DFT results

C2/c Cu6Sn5(001) on F-43m SiC(110) | r²SCAN+rVV10 with HSE06 band edges (remark: this method failed a lab check: a barrier's change between two metals on one substrate) | electron barrier: 0.748 eV | hole barrier: 1.48 eV
ferroelectric SBT, partner: Ag(001), face: (1 0 0) | r2SCAN | work of adhesion to Ag(001) by r2SCAN: 0.50 J/m²
V(111)/tetragonal ZrO₂(101) stack | r²SCAN+rVV10 (remark: this method failed a lab check: work of separation) | work of separation: 2.43 J/m²
LuTa on amorphous HfO2 | r2SCAN (remark: a learned potential made the glass) | work function of the parted electrode: 3.03 eV | unrelaxed work of separation: 3.73 J/m²
HfZr on amorphous SiO2 | r²SCAN with HSE06 band edges (remark: a learned potential made the glass; doubtful) | hole barrier: 5.71 eV
CuZn(110) on YAlO3(001) (orthorhombic perovskite structure) | r²SCAN+rVV10 (remark: this method failed a lab check: a work of adhesion's change between two substrates) | work of separation: 1.27 J/m² | work of adhesion (at most twice the metal's surface energy): 1.27 J/m² | contact angle: 102 degrees
Mo₃Si(110)/CuS₂(110) stack | r²SCAN+rVV10 | work of separation: 4.14 J/m² | shortest distance across: 2.29 Å | contact potential: -1.34 eV
ZnCl₂(010) contacted by RhTe(101̄1) | r²SCAN+rVV10 with HSE06 band edges (remark: this method failed a lab check: a barrier's change between two metals on one substrate) | electron barrier: 2.19 eV | hole barrier: 3.38 eV
CuAl₂(110)/cubic ZrO₂(111) stack | r²SCAN+rVV10 | shortest distance across: 1.82 Å | interface dipole: 1.05 eV
MgSb₂O₆(101)/rhombohedral Al₂O₃(011̄2) stack | r²SCAN+rVV10 | work of separation: 1.53 J/m² | shortest distance across: 1.81 Å | interface dipole: 0.713 eV
RbNdO₂(0001) contacted by tetragonal MoO₂(100) | r²SCAN+rVV10 with HSE06 band edges (remark: this method failed a lab check: a barrier's change between two metals on one substrate; 4f levels left out) | electron barrier: 4.06 eV | hole barrier: 0.725 eV
AlInN₂(010) [wurtzite (10-10)] contacted by Nb₂AlC(101̄0) | r²SCAN+rVV10 with HSE06 band edges (remark: this method failed a lab check: a barrier's change between two metals on one substrate) | electron barrier: 0.636 eV | hole barrier: 1.88 eV
Ir(001) on LaScO3(100) (orthorhombic perovskite structure) | r²SCAN+rVV10 | spacing: 1.58 Å
SrMg(100)/MoO₃(100) stack | r²SCAN+rVV10 (remark: this method failed a lab check: work of separation) | work of separation: 3.96 J/m²
Mg₂Ge(110) with a HfS₃(001) overlayer | r²SCAN+rVV10 with HSE06 band edges | valence offset (film less substrate): -1.31 eV | conduction offset (film less substrate): 0.209 eV
SrBi₂Ta₂O₉(100)/BaSrTi₂O₆(110) [perovskite (100)] stack | r²SCAN+rVV10 | work of separation: 1.99 J/m² | shortest distance across: 1.93 Å | interface dipole: 1.26 eV